* oxidation of the Si–Sn bond in the SiGeSn cluster model SiF<sub>3</sub>-SnH<sub>3</sub> by HO<sub>2</sub>⁻ in water, 3 extra explicit H2O, [etchant] = 1 M, multistep oxidation pathway: ωB97M-V/C-PCM//B3LYP-D4 (remark: this method missed its lab check) Gibbs energy of activation at 25 °C taken as the largest increase from the reactants or any preceding minimum on or off the reaction path 43.5 kJ mol⁻¹, log10 of the per-bond transition state theory rate in s⁻¹ at 25 °C in 1 M etchant 5.2
* Ge(OH)F<sub>2</sub>-GeH<sub>3</sub> + CH3COOOH reaction (aqueous Ge-Ge oxidation, cluster model of Ge), 3 extra explicit H2O, [etchant] = 1 M, multistep oxidation pathway: LC-ωPBE-D3(BJ)/SMD//B3LYP-D4 (remark: this method missed its lab check; B3LYP-D4 and ωB97M-V disagree, so the saddle may be misplaced; ωB97M-V's barriers for Ge and SiGe are far above those from measured etch rates) activation free energy at 25 °C (largest rise from the reactants or any earlier minimum) 126.6 kJ mol⁻¹, log10 of the per-bond transition state theory rate in s⁻¹ at 25 °C in 1 M etchant -9.4